DFT results

r2SCAN meta-GGA gives P on Se's site next to a vacancy of W in 2H-WSe2 in P63/mmc (2H polytype, at the measured lattice, charge -2, C1 but nearly Cs symmetry) (remark: the ground state's spin is unsure; may depend on the cell's size and k-points) a P-Se bond distance at the defect site of 2.312 Å and a net μ<sub>spin</sub> of 1 μB.